We ran r2SCAN, with a core hole on HoAu₄ (I4/m, no. 87) and found that its mean Au 4f7/2 binding energy with a core hole is 84.36 eV and its range of the Au 4f7/2 binding energies over the sites is 0.00 eV.
When RbAu₃ (P6/mmm, no. 191) (element: Au) is calculated with r2SCAN, with a core hole, the mean Au 4f7/2 binding energy with a core hole is 83.88 eV and the range of the Au 4f7/2 binding energies over the sites is 0.00 eV.